{"formula": "hexagonal ZnO (P63mc) with B substituting for 2.78% of the Zn atoms (1.2×10²¹ cm⁻³)", "case": "neutral dopants in a periodic supercell, undoped r2SCAN lattice parameters, without SOC", "xc": "r²SCAN", "remark": "not checked against measurements", "Fermi level above the conduction band edge (undoped host with as many electrons in jellium) [eV]": 1.222}
{"formula": "Si3Ge (P-4m2) doped to a level of 3.8×10²⁰/cm³ by replacing 3.12% of its Ge with P", "case": "ordered-alloy model without spin-orbit coupling, periodic arrangement of neutral dopant atoms, undoped bulk r2SCAN cell dimensions", "xc": "HSE06 on r2SCAN geometries", "remark": "not checked against measurements; the sampled k-points may miss some valleys", "Fermi level above the conduction band edge [eV]": 0.300}